Computed values

r2SCAN+SOC run on C14 Laves phase ScTc2 (space group P63/mmc, No. 194), Zr_Sc, on 1 of 12 sublattice sites finished: density of states within about 0.4 eV of the Fermi level = 0.849 states/eV per atom
LDA run on TiMoSe2Te2 (space group P3m1), Bi substituting for Se (next to 3 Ti), 1 in 8 finished: density of states within about 0.4 eV of the Fermi level = 0.488 states/eV per atom
HSE06 run on barium gold gallium silicide (BaAu2GaSi) (space group P4/nmm, No. 129), (100) surface plane, film 9.1 angstroms in thickness (remark: doubtful: it includes the strain energy of another functional's geometry) finished: surface energy = 0.75 J/m²
r2SCAN run on CaS2O6, Na_Ca in a sheet, on 1 of 4 sublattice sites finished: work function = 8.13 eV
HSEsol run on Hf-Mn-Ga compound Hf2Mn3Ga (space group R-3m, No. 166), Hf_Mn^{×}, 24-atom host supercell finished: density of states within about 0.4 eV of the Fermi level = 0.508 states/eV per atom
r2SCAN+D3(BJ) run on Ti-Cu-Al compound TiCuAl (space group Imma, No. 74), Ga_Al, on 1 of 12 sublattice sites (remark: doubtful: it includes the strain energy of another functional's geometry) finished: substitution energy = -0.05 eV
SevenNet-0 (machine-learned potential) run on Ba2La4Sb3O2 (space group I4/mmm), neutral B interstitial, 33-atom cell, from the pure elements finished: defect formation energy = 2.30 eV
PBEsol run on Mg-Sc-Hf compound Mg3Sc4Hf (space group P4/mmm, No. 123) finished: bulk modulus = 56 GPa
WC run on LiCaSn (space group P-6m2), (11-20) surface, 7.3 Å film finished: calculated band gap = 0.00 eV
r2SCAN run on Mo-Ir-Co compound Mo2Ir3Co3 (space group Amm2, No. 38) finished: lattice constant a = 4.255 Å, lattice constant b = 5.373 Å, lattice constant c = 9.308 Å, density = 14.76 g/cm³, mean distance to the nearest neighbour = 2.630 Å, mean distance from Mo to its 12 nearest neighbours = 2.662 Å
rev-vdW-DF2 run on TiTaMoAl (space group P4mm) finished: calculated band gap = 0.00 eV
LDA run on Co-Ga-Sn compound CoGaSn (space group F-43m, No. 216), Cu_Ga, on 1 of 8 sublattice sites finished: density of states within about 0.4 eV of the Fermi level = 0.664 states/eV per atom
r2SCAN run on Ti2AlC MAX phase (space group P63/mmc, No. 194), Ir_Al, on 1 of 8 sublattice sites finished: density of states within about 0.4 eV of the Fermi level = 0.496 states/eV per atom
PBEsol run on Au-Zn compound AuZn5 (space group P21/m, No. 11), (010) surface plane, film 16.0 angstroms in thickness finished: density of states within about 0.2 eV of the Fermi level = 0.284 states/eV per atom
r2SCAN+D3(BJ)-ATM run on Rb2Cd2SSe2(110) surface (space group C2/m, No. 12), film 4.1 angstroms in thickness finished: surface energy = 0.38 J/m²
HSEsol run on ordered Si0.5Ge0.5(001) surface (space group Fmmm, No. 69), H-capped slab of thickness 14.6 Å finished: ionization potential = 4.60 eV
LDA run on chromium aluminum selenide (CrAlSe3) (space group Cmc21, No. 36) finished: net moment = 0.60 μB per atom
r2SCAN+D3(BJ) run on Nb3TeCl7 (space group P-3m1, No. 164), 2D sheet, 1 layer thick (remark: doubtful) finished: ionization potential = 5.68 eV
rVV10 run on In2Ga2S3Te (space group P3m1, No. 156), V_In^{×} (site 1 of 2), 32-atom supercell, referenced to the pure elements (remark: doubtful) finished: defect formation energy = 2.86 eV
BEEF-vdW run on La4PAsSb2 (space group P2/m, No. 10) finished: density of states within about 0.4 eV of the Fermi level = 0.189 states/eV per atom
HSE06 run on Nb-Rh compound Nb3Rh (space group Fm-3m, No. 225), V_Rh^{×}, niobium-rich, 32 atoms/cell (remark: doubtful: it includes the strain energy of another functional's geometry) finished: defect formation energy = 2.91 eV
r2SCAN run on rocksalt neodymium phosphide(001) surface, film 11.5 angstroms in thickness (remark: doubtful: the cell isn't fully relaxed) finished: largest spin moment on one atom = 3.052 μB
HSE06 run on Co-Ag-Cu compound Co3Ag2Cu3 (space group Cm, No. 8), V_Co^{×} (next to 5 Ag, 2 Co and 5 Cu), 24-atom host supercell (remark: doubtful: the cells may be in different spin or electronic states, so their differences needn't come from the stated change) finished: density of states within about 0.4 eV of the Fermi level = 0.279 states/eV per atom, spin polarisation near the Fermi level = -20.98 %, net spin moment of the cell = 15.78 μB, largest spin moment on one atom = 2.068 μB
PBEsol+DMFT run on barium nickel phosphide (BaNi2P4) (space group I4/mmm, No. 139) finished: largest lasting moment of a d shell in the paramagnet = 0.057 μB, largest instantaneous moment of a d shell = 0.975 μB, mass enhancement of the quasiparticles = 1.150